Task: estimate the DFT (r2SCAN) result for a neutral Sb-on-Ga antisite (site 5 of 5) in InGa5AsSb5 (space group P3m1) (36-atom cell, from the pure elements).
Answer: formation energy 2.04 eV

Task: estimate the DFT (PBEsol) result for tetragonal PtNi4Cu4 (100) (space group I4/mmm, no. 139) (7.6 Å film).
Answer: density of states within about 0.2 eV of the Fermi level 1.175 states/eV per atom, spin polarisation near the Fermi level -56.41 % and largest spin moment on one atom 0.635 μB

Q: What does MVS give for tetragonal Y5Bi4S (space group I4/m, no. 87)?
A: The density of states within about 0.2 eV of the Fermi level is 0.226 states/eV per atom.

Q: What does vdW-DF-cx give for the (110) surface of SrGeN2 (space group I-42d) (8.0 Å film)?
A: The ionization potential is 3.73 eV.